Calculated properties

formula, system, functional, remark, C_Q (e²qQ/h) of ⁶⁷Zn [MHz], quadrupolar asymmetry parameter ηQ
amorphous InGaZnO4, "Zn atom (with a share of the trapped electrons; neighbours O at 2.02, 2.02 and 2.03 Å; nearest metal In at 2.50 Å; 5.41 Å from the defect) at an O vacancy holding one H (charge -1; as H on metal; the missing O was bonded to 1 In and 3 Zn; nearest metals Zn at 1.7 Å, Zn at 1.9 Å, Zn at 2.6 Å, In at 3.1 Å and Ga at 3.3 Å)", DFT (r2SCAN), "such values missed their lab check; a learned potential made the glass; metals trap two of the electrons, and in HSE06 such forms are almost never as stable as charge +1", 20.4, 0.44